[r²SCAN] m-GaTe: net magnetic moment μ = 0.00 μ_B/atom
[r²SCAN] CaMnTiN3 (space group C2/c): net magnetic moment μ = 0.00 μ_B/atom
[r2SCAN+rVV10] CdMg2Te3 (space group Cc, monoclinic): net magnetic moment μ = 0.00 μ_B/atom
[r²SCAN] LiGa6As9 (space group F-43m): net magnetic moment μ = 0.00 μ_B/atom